Compound & Symmetry & Case & experiment & Method & Remark & Result \\
\hline
Hf$_2$O$_5$Sr$_2$Te & I422, No. 97 & at a pressure of 2 GPa & - & DFT-r2SCAN & - & hole mass (harmonic mean over directions) 0.376 m_e \\
cubic strontium hafnate & Pm$\bar{3}$m, No. 221 & - & - & DFT-r2SCAN & doubtful & hole mass (harmonic mean over directions) 1.245 m_e \\
Cu2GaAlO4 & P-3m1 & - & - & DFT-PBE & doubtful & hole mass (harmonic mean over directions) 4.126 m_e \\
Cd5PbS6 & Cm & on the lattice of Cd5HgS6 & - & PBE+D3 & doubtful & hole mass (harmonic mean over directions) 1.409 m_e \\
Al$_3$Ga$_2$Sb$_5$ & R3m, No. 160 & - & - & DFT-r2SCAN & - & hole mass (harmonic mean over directions) 0.134 m_e \\
PtS$_6$Sn$_2$ & P$\bar{3}$m1, No. 164 & - & - & DFT (LDA) & - & hole mass (harmonic mean over directions) 1.802 m_e \\
GeSc$_4$Te$_7$ & P$\bar{3}$m1, No. 164 & - & - & DFT-PBE & - & hole mass (harmonic mean over directions) 0.346 m_e \\
SiC (silicon carbide) & P$\bar{6}$m2, No. 187 & - & SiC (6H, P63mc): hole mass 1 m_e & GFN1-xTB (tight binding) & doubtful & hole mass (harmonic mean over directions) 1.726 m_e \\
α-BeCl2 & Ibam & +4.5% uniaxial strain along [001] & - & DFT (LDA) & - & hole mass (harmonic mean over directions) 2.678 m_e \\
BeLa2Sb2Te & P-6m2 & at 3 GPa & - & DFT-PBE & - & hole mass (harmonic mean over directions) 0.421 m_e \\
O$_6$Sn$_2$TiZr & Pmm2, No. 25 & ε = +3% along [010], all other strain components zero & - & rev-vdW-DF2 & doubtful & hole mass (harmonic mean over directions) 0.538 m_e \\
Al$_3$AsSb$_2$ & Cm, No. 8 & - & - & DFT-r2SCAN & - & hole mass (harmonic mean over directions) 0.220 m_e; energy relative to the Imm2 order 8.902 meV/atom \\
GaIn$_3$SSe$_3$ & P3m1, No. 156 & - & - & DFT-PBE & - & hole mass (harmonic mean over directions) 0.156 m_e \\
Ge$_2$O$_6$Sn & C2, No. 5 & - & - & TPSS & doubtful & hole mass (harmonic mean over directions) 5.620 m_e \\
PbSe (lead(II) selenide) & - & freestanding sheet, biaxial in-plane strain ε = +1.2% & - & DFT-r2SCAN & - & hole mass (harmonic mean over directions) 0.160 m_e; energy relative to the unstrained cell 3.095 meV/atom; mean in-plane stress, positive in tension 0.862 N/m \\
cubic strontium stannate & - & at a pressure of 4 GPa & - & r2SCAN+SOC & doubtful & hole mass (harmonic mean over directions) 1.001 m_e \\